DFT results

We ran PBEsol on V2Mn2FeAl [Cmcm] (on the lattice of Nb2Mn2FeAl) (remark: doubtful) and found that its magnetic moment per atom is 0.5 Bohr magnetons per atom.

We ran r2SCAN+D3(BJ) on CS14 [R-3m] (at 3 gigapascals) and found that its min. optical phonon freq. at Γ (imag. as negative) is 37.38 1/cm.

We ran r²SCAN on Hg2RhAl3 [R-3m] (at 10 gigapascals) and found that its computed electronic band gap is 0.0 eV.

When LaCu5 [F-43m] is calculated with HSE06, the bulk modulus B0 is 89 GPa.

We ran PBEsol on Gd2Zn2Cu [C2/m] and found that its density of states within about 0.2 eV of the Fermi energy is 0.934 states/eV per atom, its spin polarization around the Fermi energy is -6.24 %, its Voigt–Reuss–Hill shear modulus is 20.40 GPa, its Hill-averaged Young's modulus is 55.70 GPa, its highest spin moment of any atom is 7.088 Bohr magnetons and its Hill-averaged Poisson ratio is 0.365.

When Au2Al3 [P-3m1] is calculated with r²SCAN, the average volume per atom is 18 Å³/atom.

We ran LDA on HfPtSe2Te2 [P3m1] and found that its density of states within about 0.2 eV of the Fermi energy is 0.184 states/eV per atom.

We ran HSE06+D3(BJ) on Sn2S3Se [Fmm2] (at 12 GPa) and found that its computed electronic band gap is 0.0 eV.